Simulation summary

Crystal; Space group; System; Method; Median MFP of heat-carrying phonons [nm]; Median group velocity of heat-carrying phonons [km/s]; Median τ of heat-carrying phonons [ps]
Rb2MnP2S6; P21/c; at 300 K; r²SCAN+rVV10; 4.7; 1.8; 3.1